Task: estimate the rev-vdW-DF2 result for tetragonal Zn3SeTe2 in I-4m2 (+2.4% uniaxial strain along [001]).
Answer: electron effective mass m* 0.08 m0

Task: estimate the DFT (LDA) result for trigonal YAl4BN6 in P3m1 (remark: doubtful).
Answer: directional harmonic mean hole mass ⟨1/mh*⟩⁻¹ 1.047 m0